Simulation summary

Formula; Space group; Case; Method; Remark; Result
La2Ba2O5; P21/c, no. 14; -; r2SCAN; -; "ρ_calc 6.438 g/cm3; average nearest-neighbor distance ⟨dNN⟩ 2.417 angstrom; a 7.290 angstrom; lattice parameter b 7.156 angstrom; unit-cell parameter c 7.077 angstrom; angle β between the conventional lattice vectors a and c 117.9 deg"
Pd2La3; I4/mmm, no. 139; -; HSE06; doubtful: it relaxed to a cell whose proportions differ from the given one's by over 8%; theoretical band gap 0.00 eV
Cd6MgS7; R3m, no. 160; -; PBEsol; -; electron band mass 0.14 m_0
AlZr2B; R-3m, no. 166; -; r2SCAN+rVV10; -; formation energy from the elements -0.42 eV per atom
WMoAs2Br2; P3m1; -; DSH; -; theoretical band gap 0.93 eV
Li2Ba2SbBi; P-6m2, no. 187; -; HSE06; -; formation energy from the elements -1.05 eV per atom
Al2Co3; P4/mmm, no. 123; (001) in-plane biaxial strain of +1.5%; PBEsol; -; magnetization M 0.38 μB per atom
HfFeRhIn; F-43m; on the lattice of HfFeRhAl; HSE06; -; max. atomic spin moment ms 0.001 μB